Simulation summary

According to MS2, gillespite I (FeBaSi₄O₁₀) has a single-crystal elastic constant C33 of 94.0 GPa, a single-crystal elastic constant C44 of 17.2 GPa and a single-crystal elastic constant C66 of 43.6 GPa.

According to MS2, MnP-type cobalt monophosphide has a single-crystal elastic constant C33 of 314 GPa, a single-crystal elastic constant C44 of 104 GPa and a single-crystal elastic constant C66 of 127 GPa.